Computed values

Rb2FeCl6 [I4/mmm] by DFT (PBE) -> volume 28.8 Å³ per atom